DFT results

crystal	functional	remark	result
P-6m2 WC(10-10) on Fm-3m AgCl(100)	r2SCAN+rVV10	-	minimum atom–atom distance between film and substrate 2.11 angstrom; interfacial dipole -0.29 eV
Cmcm HfGe2(010) on F-43m BN(110)	r2SCAN+rVV10 with HSE06 band edges	this method failed a lab check: a barrier's change between two metals on one substrate	electron Schottky barrier 2.58 eV; hole Schottky barrier 3.21 eV